{"compound": "Zn3Se2S", "space_group": "Cc", "method": "the Wannier-Mott model (on r²SCAN's masses and permittivity)", "remark": "by the Wannier-Mott model", "calculated exciton binding energy Eb accounted for in the optical band gap [eV]": 0.04}
{"compound": "AgMg2GaTe4", "space_group": "I-42m", "method": "the Wannier-Mott model (on r²SCAN's masses and permittivity)", "remark": "by the Wannier-Mott model", "calculated exciton binding energy Eb accounted for in the optical band gap [eV]": 0.04}
{"compound": "Ag2InGaTe4", "space_group": "I-4", "method": "the Wannier-Mott model (on r²SCAN's masses and permittivity)", "remark": "by the Wannier-Mott model", "calculated exciton binding energy Eb accounted for in the optical band gap [eV]": 0.01}
{"compound": "Mo2Te3Se", "space_group": "P3m1", "method": "the Wannier-Mott model (on r²SCAN's masses and permittivity)", "remark": "by the Wannier-Mott model", "calculated exciton binding energy Eb accounted for in the optical band gap [eV]": 0.03}
{"compound": "SrSn3Se4", "space_group": "Pm", "method": "the Wannier-Mott model (on r²SCAN's masses and permittivity)", "remark": "by the Wannier-Mott model", "calculated exciton binding energy Eb accounted for in the optical band gap [eV]": 0.01}
{"compound": "cubic spinel zinc indate", "method": "the Wannier-Mott model (on r²SCAN's masses and permittivity)", "remark": "by the Wannier-Mott model", "calculated exciton binding energy Eb accounted for in the optical band gap [eV]": 0.15}
{"compound": "LaAuS2", "space_group": "Pnnm", "method": "the Wannier-Mott model (on r²SCAN's masses and permittivity)", "remark": "by the Wannier-Mott model", "calculated exciton binding energy Eb accounted for in the optical band gap [eV]": 0.07}
{"compound": "As4Se4", "space_group": "P21/c", "method": "the Wannier-Mott model (on r²SCAN's masses and permittivity)", "remark": "by the Wannier-Mott model", "calculated exciton binding energy Eb accounted for in the optical band gap [eV]": 0.05}
{"compound": "half-Heusler yttrium palladium bismuthide", "space_group": "F-43m", "method": "the Wannier-Mott model (on r²SCAN's masses and permittivity)", "remark": "by the Wannier-Mott model", "calculated exciton binding energy Eb accounted for in the optical band gap [eV]": 0.00}
{"compound": "CaPr2Te4", "space_group": "I-42d", "method": "the Wannier-Mott model (on r²SCAN's masses and permittivity)", "remark": "by the Wannier-Mott model; 4f levels left out", "calculated exciton binding energy Eb accounted for in the optical band gap [eV]": 0.03}
{"compound": "MgCdGe2P4", "space_group": "I-4", "method": "the Wannier-Mott model (on r²SCAN's masses and permittivity)", "remark": "by the Wannier-Mott model", "calculated exciton binding energy Eb accounted for in the optical band gap [eV]": 0.04}
{"compound": "cadmium metastannate", "space_group": "Pnma", "method": "the Wannier-Mott model (on r²SCAN's masses and permittivity)", "remark": "by the Wannier-Mott model", "calculated exciton binding energy Eb accounted for in the optical band gap [eV]": 0.11}